Calculated properties

compound  case  functional  remark  bond length Si-H [Å]  shortest bond length Si-Si [Å]  longest bond length Si-Si [Å]  bond length Si-Co (to the adsorbate) [Å]
Si(100)-(2×1), with one H on each dimer atom  surface Si atom (bonded to H and 2 Si, and to Co of the adsorbate; 0.3 Å above the adsorbate-free surface's top heavy atom) beside the adsorbed product of the step Si-H* + CoCp2 → Si-Co(C5H5)* + CpH, coverage 0.85 per nm²  r2SCAN+rVV10  the product may have lower forms  1.51  2.39  2.41  2.32